Simulation summary

When an N vacancy decorated with 2 H atoms in the interfacial region of SiO2 on the polar faces of GaN (distance from interface 1 1.3 Å, within GaN, (0001) Ga-face in contact with SiO2) is calculated with HSE06 (remark: one site in one model; the defect moves or rebonds away from this site; includes a wider rearrangement of the stack; not checked against measurements), the binding energy against dissociation into 2 free H atoms (positive = bound), with charge 0 conserved is 4.13 eV, the binding energy against dissociation into 2 free H atoms (positive = bound), with charge -1 conserved is 4.83 eV and the Eb(2 H), free-atom reference, positive if bound, EF at EC(GaN) is 4.83 eV. When a Si vacancy with added 2 H near the interface of HfO2/SiO2 on Si0.75Ge0.25(001) strained to Si (d = 3.1 Å into Si0.75Ge0.25, measured from interface 1 (SiO2 on the upper (001) face of Si0.75Ge0.25)) is calculated with HISS (remark: one site in one model; a nearby site is lower; a lower state of another sort isn't counted; not checked against measurements), the binding energy against dissociation into 2 free H atoms (positive = bound), with charge -1 conserved is 6.35 eV and the energy to remove 2 H atoms to the free-atom limit, Fermi level at the Si0.75Ge0.25 midgap is 6.64 eV. We ran HSE06 on a Ga vacancy with added 2 H near the interface of Al2SiO5 on GaN(0001) (3.5 Å into the GaN from interface 1, the Ga face, (0001), of GaN against Al2SiO5) (remark: one site in one model; the defect moves or rebonds away from this site; includes a wider rearrangement of the stack; not checked against measurements) and found that its energy to remove 2 H atoms to the free-atom limit, Fermi level at the GaN midgap is 8.57 eV. When a Si vacancy with added 2 H near the interface of HfO2 on Si(001) (3.1 Å into the Si from interface 1, the upper (001) face of Si against HfO2) is calculated with HISS (remark: one site in one model; includes a wider rearrangement of the stack; its rebonding leaves an atom further out short of a bond; the passivant doesn't stay bonded at the defect; its depth differs with its charge; not checked against measurements), the binding energy against dissociation into 2 free H atoms (positive = bound), with charge +2 conserved is 3.73 eV and the binding energy relative to 2 free H atoms (positive if bound), Fermi level at the VBM of Si is 5.84 eV. We ran r2SCAN on an O vacancy with added 2 H near the interface of amorphous SiO2 on amorphous InGaZnO4 (model 2) (depth in a-SiO2 = 0.4 Å, relative to interface 1) (remark: one site in one model; includes a wider rearrangement of the stack; an unsure charge correction; not checked against measurements) and found that its binding energy against dissociation into 2 free H atoms (positive = bound), with charge +2 conserved is 7.17 eV and its energy required to remove 2 H as free atoms, with EF at the mid-gap of amorphous InGaZnO4 is 7.17 eV. When an O vacancy with added 2 H near the interface of amorphous Al2O3 on amorphous InGa3Zn2O8 (0.7 Å into the amorphous Al2O3 from interface 1) is calculated with HISS (remark: one site in one model; includes a wider rearrangement of the stack; not checked against measurements), the binding energy against dissociation into 2 free H atoms (positive = bound), with charge 0 conserved is 5.50 eV. We ran HSE06 on an O vacancy with 2 H atoms added near the interface between amorphous Al2O3 and β-Ga2O3(-201) (depth in a-Al2O3 = 0.7 Å, relative to interface 2) (remark: one site in one model; a lower structure may be missing; not checked against measurements) and found that its binding energy against dissociation into 2 free H atoms (positive = bound), with charge +2 conserved is 4.73 eV. When O-deficient site (V_O) with 2 H added, close to the a-La2O3/a-SiO2 interface (depth in a-SiO2 = 6.0 Å, relative to interface 1) is calculated with HSE06 (remark: one site in one model; not checked against measurements), the binding energy against dissociation into 2 free H atoms (positive = bound), with charge +1 conserved is 4.79 eV, the binding energy against dissociation into 2 free H atoms (positive = bound), with charge 0 conserved is 5.66 eV, the energy required to remove 2 H as free atoms, with EF at the mid-gap of amorphous La2O3 is 5.66 eV and the energy released on binding 2 free H atoms, for EF = E_CBM of amorphous La2O3 is 5.66 eV. When the V_N + 2H defect close to the Al2O3/GaN(0001) interface (distance from interface 1 1.5 Å, within GaN, (0001) Ga-face in contact with Al2O3) is calculated with HISS (remark: one site in one model; the defect moves or rebonds away from this site; includes a wider rearrangement of the stack; not checked against measurements), the binding energy against dissociation into 2 free H atoms (positive = bound), with charge +2 conserved is 3.67 eV and the binding energy against dissociation into 2 free H atoms (positive = bound), with charge +1 conserved is 3.43 eV. We ran HISS on the arsenic vacancy with 2 added hydrogen atoms near the interface of Al2O3 on Ga-terminated GaAs(001) (interface 1 (cation-terminated upper (001) face of GaAs under Al2O3), 1.7 Å into GaAs) (remark: one site in one model; the defect moves or rebonds away from this site; includes a wider rearrangement of the stack; not checked against measurements) and found that its binding energy against dissociation into 2 free H atoms (positive = bound), with charge 0 conserved is 6.02 eV and its Eb(2 H), free-atom reference, positive if bound, EF at EC(GaAs) is 5.74 eV. When an O vacancy with added 2 H near the interface of SiO2 on the polar faces of 4H-SiC (model 3) (a-SiO2, 0.8 Å from interface 1 with the Si-terminated (0001) face of 4H-SiC) is calculated with r2SCAN (remark: one site in one model; not checked against measurements), the binding energy against dissociation into 2 free H atoms (positive = bound), with charge +2 conserved is 7.23 eV, the binding energy against dissociation into 2 free H atoms (positive = bound), with charge +1 conserved is 6.46 eV, the binding energy against dissociation into 2 free H atoms (positive = bound), with charge 0 conserved is 5.15 eV, the binding energy (positive if bound) relative to 2 free H atoms (Fermi level at the VBM of 4H-SiC) is 6.00 eV, the binding energy (positive if bound) relative to 2 free H atoms (Fermi level at mid-gap of 4H-SiC) is 5.15 eV and the binding energy (positive if bound) relative to 2 free H atoms (Fermi level at the CBM of 4H-SiC) is 5.15 eV.